| crystal | space group | case | theory | remark | result |
|---|---|---|---|---|---|
| half-Heusler LiCdSb | - | gap: HSE06, wavelength: 365, period: 100, width: 30, height: 150 | Meep, on r²SCAN with the gap of HSE06 | - | polarization extinction ratio (PER) of the wire grid at 365 nm 37.8 dB; TM transmittance of the wire-grid polarizer at 365 nm 60 % |
| TaNiB | Pnma, orthorhombic | - | Meep, on r²SCAN | - | polarization extinction ratio (PER) of the wire grid at 365 nm 34.9 dB; TM transmittance of the wire-grid polarizer at 365 nm 64 % |
| HfTaIr$_2$SnBi | P$\bar{4}$m2, tetragonal | - | Meep, on r²SCAN with the gap of HSE06 | - | polarization extinction ratio (PER) of the wire grid at 365 nm 49.8 dB; TM transmittance of the wire-grid polarizer at 365 nm 57 % |
| SrGe$_3$Si$_4$ | Cm, monoclinic | - | Meep, on r²SCAN | - | polarization extinction ratio (PER) of the wire grid at 365 nm 43.7 dB; TM transmittance of the wire-grid polarizer at 365 nm 63 % |
| WNiB | Pnma | gap: HSE06, wavelength: 365, period: 100, width: 30, height: 150 | an index that was given by hand | with an index that was given by hand | polarization extinction ratio (PER) of the wire grid at 365 nm 40.7 dB; TM transmittance of the wire-grid polarizer at 365 nm 63 %; n$_{film}$(365 nm) 3.35; film extinction coefficient at 365 nm 2.69 |
| Ga$_2$Te$_5$ | I4/m, tetragonal | - | Meep, on r²SCAN+rVV10 with the gap of HSE06 | - | polarization extinction ratio (PER) of the wire grid at 365 nm 39.2 dB; TM transmittance of the wire-grid polarizer at 365 nm 64 % |
| YTaIr$_2$Sb$_2$ | I$\bar{4}$2d, tetragonal | - | Meep, on r²SCAN with the gap of HSE06 | - | polarization extinction ratio (PER) of the wire grid at 365 nm 52.8 dB; TM transmittance of the wire-grid polarizer at 365 nm 54 % |
| CaBi6S4 | R-3m | - | Meep, on r²SCAN | - | polarization extinction ratio (PER) of the wire grid at 365 nm 51.1 dB; TM transmittance of the wire-grid polarizer at 365 nm 60 % |
| Bi2MgSnSeS4 | P3m1 | - | Meep, on r²SCAN with the gap of HSE06 | - | polarization extinction ratio (PER) of the wire grid at 365 nm 50.2 dB; TM transmittance of the wire-grid polarizer at 365 nm 54 % |
| CsBa$_2$Pd$_2$Si$_{15}$ | R3, rhombohedral | gap: HSE06, wavelength: 365, period: 100, width: 30, height: 150 | Meep, on r²SCAN | - | polarization extinction ratio (PER) of the wire grid at 365 nm 43.4 dB; TM transmittance of the wire-grid polarizer at 365 nm 62 % |
| W$_{12}$Si$_{23}$Bi$_4$As | P4/nmm, tetragonal | - | Meep, on r²SCAN | - | polarization extinction ratio (PER) of the wire grid at 365 nm 47.8 dB; TM transmittance of the wire-grid polarizer at 365 nm 60 % |
| Ca5Al2Sb6 | Pbam | gap: HSE06, wavelength: 365, period: 100, width: 30, height: 100 | Meep, on r²SCAN with the gap of HSE06 | - | polarization extinction ratio (PER) of the wire grid at 365 nm 32.6 dB; TM transmittance of the wire-grid polarizer at 365 nm 71 % |
| GaAlBi2 | P-4m2 | - | Meep, on r²SCAN | - | polarization extinction ratio (PER) of the wire grid at 365 nm 50.9 dB; TM transmittance of the wire-grid polarizer at 365 nm 59 % |
| Hf$_5$OsGe$_3$ | P6$_3$/mcm, hexagonal | gap: HSE06, wavelength: 365, period: 100, width: 30, height: 150 | Meep, on PBEsol | - | polarization extinction ratio (PER) of the wire grid at 365 nm 34.7 dB; TM transmittance of the wire-grid polarizer at 365 nm 65 % |
| Sc$_4$NbV$_3$Ir$_8$Sb$_8$ | P$\bar{4}$, tetragonal | - | Meep, on r²SCAN with the gap of HSE06 | - | polarization extinction ratio (PER) of the wire grid at 365 nm 58.6 dB; TM transmittance of the wire-grid polarizer at 365 nm 58 % |
| Sr$_3$In$_4$Ga$_2$As$_6$ | P6$_3$mc, hexagonal | - | Meep, on r²SCAN with the gap of HSE06 | a lower bound | polarization extinction ratio (PER) of the wire grid at 365 nm 67.6 dB |
| Ag$_2$Mo$_3$Te$_6$ | P$\bar{3}$1m, trigonal | - | Meep, on r²SCAN+rVV10 | - | polarization extinction ratio (PER) of the wire grid at 365 nm 41.2 dB; TM transmittance of the wire-grid polarizer at 365 nm 61 % |
| La$_2$RuOs$_3$ | R$\bar{3}$m, rhombohedral | gap: HSE06, wavelength: 365, period: 100, width: 30, height: 150 | Meep, on r²SCAN | - | polarization extinction ratio (PER) of the wire grid at 365 nm 32.9 dB; TM transmittance of the wire-grid polarizer at 365 nm 67 % |
| TiOTe | P2$_1$3, cubic | - | Meep, on r²SCAN+U with the gap of HSE06 | - | polarization extinction ratio (PER) of the wire grid at 365 nm 50.0 dB; TM transmittance of the wire-grid polarizer at 365 nm 60 % |
| Ti$_3$TaFe$_2$NiIrAs$_4$ | Pmm2, orthorhombic | gap: own, wavelength: 365, period: 100, width: 30, height: 150 | Meep, on r²SCAN with the gap of VASP's r²SCAN | - | polarization extinction ratio (PER) of the wire grid at 365 nm 47.6 dB; TM transmittance of the wire-grid polarizer at 365 nm 60 % |
| SrRhAl$_4$Ge$_2$ | P4/mmm, tetragonal | - | Meep, on r²SCAN | - | polarization extinction ratio (PER) of the wire grid at 365 nm 33.5 dB; TM transmittance of the wire-grid polarizer at 365 nm 66 % |
| Ta$_3$Re$_2$Au$_5$ | P4/mmm, tetragonal | - | Meep, on r²SCAN | - | polarization extinction ratio (PER) of the wire grid at 365 nm 31.8 dB; TM transmittance of the wire-grid polarizer at 365 nm 66 % |
| RuTeSe | P213 | - | Meep, on r²SCAN+rVV10 with the gap of HSE06 | - | polarization extinction ratio (PER) of the wire grid at 365 nm 50.6 dB; TM transmittance of the wire-grid polarizer at 365 nm 52 % |
| Ti$_3$Re$_2$FeO | Fd$\bar{3}$m, cubic | - | Meep, on r²SCAN | - | polarization extinction ratio (PER) of the wire grid at 365 nm 37.1 dB; TM transmittance of the wire-grid polarizer at 365 nm 67 % |